Computed values

When B<sub>4</sub>ThZr (P6/mmm) is calculated with r2SCAN meta-GGA, the intrinsic resistivity at 300 K is 8.2 uOhm cm.

When KS<sub>2</sub>Sb (C2/c) is calculated with r²SCAN, of the electrons alone, at long wavelengths, the double refraction is 0.708 and the index of refraction is 2.307.

We ran r2SCAN meta-GGA on InPd<sub>2</sub>Ti (Fm-3m) and found that its energy width of the hyperbolic regime is 0.00 eV, its C* (CIE L*C*h) is 15, its lightness index L* is 76, its a* is -9, its color coordinate b* is 12 and its smallest principal value of ħω_p is 3.90 eV.

When sodalite-type Al<sub>6</sub>O<sub>12</sub>Sr<sub>4</sub>Te is calculated with r²SCAN with independent particles and HSE06's gap, at 589 nm, the birefringence Δn at 589 nm for a photon energy below the direct gap is 0.000 and the refractive index n at 589 nm (below the direct band gap) is 1.77.

We ran G0W0 with spin-orbit coupling on CsI<sub>2</sub>Tl (P4/mmm) and found that its calculated energy band gap is 3.88 eV.

We ran G0W0@r²SCAN (with r²SCAN's spin-orbit coupling added) on F<sub>6</sub>Hg<sub>2</sub>Si (R3m) and found that its calculated smallest direct gap from G0W0 with spin-orbit coupling is 4.66 eV and its calculated G₀W₀+SOC gap difference E<sub>g</sub>(direct) − E<sub>g</sub>(fundamental) is 0.36 eV.

When Co<sub>3</sub>LuO<sub>6</sub> (Pnma) is calculated with r2SCAN meta-GGA, the density is 7.94 g/cm³, the energy relative to competing phases is 13 meV per atom and the E<sub>coh</sub> per atom is 5.50 eV per atom.

When SrPdCuAs2 (I-4m2) is calculated with r2SCAN meta-GGA, the V/N is 19.3 Å³ per atom.